crystal; symmetry; system; functional; remark; E_seg per Cr atom (bulk → relaxed cleavage surface, negative values weaken cohesion) [eV]; relative change in relaxed W_sep vs. the pure crystal [%]; energy per unit cross-sectional area to cleave into two relaxed surfaces [J m⁻²]
CoSi2; Fm-3m; cleavage through a sheet of Cr on Co sites in the (111) plane, fluorite-type structure, 2.05 Cr per nm² or 1 per 4 primitive cells of the plane, neutral cell, cut between atomic planes 1.53 Å apart, with Si outermost on both sides; RPBE on rescaled r2SCAN geometries; not checked against measurements; -0.47; -5.7; 2.48